Calculated properties

Formula & System & Functional & Near-Fermi-level density of states (DOS, window half-width ≈ 0.4 eV) [states/eV per atom] \\
\hline
titanium(IV) telluride & 2D sheet, at the lattice parameters of MoTe$_2$ & GGA-PBEsol & 0.565 \\